Simulation summary

At the PBEsol level, Zn$_5$InTe (#123) shows an average volume per atom of 19 A^3/atom.
According to PET-OMAD-S (machine-learned potential), MgZr3N (Pmmm) (-3.6% biaxial strain in the (100) plane) has an average volume per atom of 18 A^3/atom.